Calculations on Rb2SbTe2Y2 (space group R-3m) with a learned potential, on a structure that the potential relaxed and DFT didn't yield a MLIP-relaxed volume (no DFT relaxation) of 39.53 Å^3/atom, a MLFF formation energy E_form of the MLFF-optimised structure without DFT re-optimisation of -1.297 eV atom⁻¹ and a MLIP energy above competing phases (MLIP-relaxed structure, no DFT relaxation) of 61 meV/atom. With a learned potential, on a structure that the potential relaxed and DFT didn't, we obtain for BiCaNi (space group Pnma) a MLIP-relaxed volume (no DFT relaxation) of 21.87 Å^3/atom, a MLFF formation energy E_form of the MLFF-optimised structure without DFT re-optimisation of -0.521 eV atom⁻¹ and a MLIP energy above competing phases (MLIP-relaxed structure, no DFT relaxation) of 67 meV/atom.